* AlSiTe [R-3m, No. 166], [1-100]–[0001] shear strain: +1.5%: rev-vdW-DF2 (remark: without LO-TO splitting) top zone-centre optical mode 472 cm^-1
* Zr3S4Se2 [P3m1]: HSE calculated minimum direct energy gap 1.829 eV
* Ge2Sn4SiC [Amm2, No. 38]: MS0 volume 25.0 Å³ per atom
* ordered TaSi1.5Ge0.5C2 [I-4m2, No. 119], -4.5% isotropic strain within the (110) plane: MS2 DOS within ~0.2 eV of EF 0.512 states/eV per atom